Compound, Symmetry, System, Functional, Result
ordered Mg₀.₁₂₅Zn₀.₈₇₅O, "Cm, No. 8", Co incorporated on the Mg sublattice, r2SCAN with HSE06 band edges, transition level above valence band (+2/+1) 0.38 eV
YSc2N3, P-3m1, "N vacancy, site 1b at 0 0 0.5", DD-RSH-CAM, transition level above valence band (+3/+2) 0.08 eV; transition level below conduction band (+3/+2) 0.84 eV